Simulation summary

orthorhombic NbSi4V2W (No. 25); DFT-PBEsol; formation energy: -0.31 eV/atom
trigonal zinc monosulfide (No. 156), biaxially strained by +1% in the (10-10) plane; PET-MAD-S 1.6 (machine-learned potential); E(ε) − E(0): 1.736 meV atom⁻¹; average in-plane normal stress (+ tensile, − compressive): 1.363 GPa
tetragonal LaRh2Zn4 (No. 139), lattice fixed to that of LaRh2Cu4; DFT-PBEsol; basal-plane ρe-ph at room temperature: 21.77 μΩ cm; e-ph resistivity at room temperature (I ∥ c): 42.54 μΩ cm; electron-phonon coupling strength λ: 0.426; electronic mean free path ℓ at room temperature: 5.754 nm
monoclinic FeNbTi2V2 (No. 12), biaxially strained by -4.5% in the (100) plane; DFT-HSE06; lowest zone-centre optic mode frequency (negative when imaginary): 110.6 cm-1
tetragonal ordered Cs1.5Rb0.5Te (No. 115); vdW-DF3-opt1; hole effective mass (harmonic mean over directions): 1.735 m_e; polycrystalline shear modulus in the Voigt-Reuss-Hill approximation: 4.04 GPa; Hill-averaged Young's modulus: 10.93 GPa; elastic constant C11: 17.78 GPa; elastic constant C12: 10.38 GPa
YFeB2O6 (R-3); PET-OMat-S (machine-learned potential) (remark: not the ground state); bulk elastic modulus: 149 GPa
scheelite-type strontium tungsten oxide; DD-PBE0; calculated smallest direct gap: 7.288 eV
hexagonal CrRh2 (No. 194); DFT-HSE06; calculated band gap: 0.00 eV